## monoclinic Sn$_{4}$Ge$_{10}$SiC (Pm)
AM05 results
remark: doubtful: the cell and its end members may not have kept one structure
energy of mixing from Sn2Ge5Si and Sn2Ge5C in the Pm structure: -54.74 meV/atom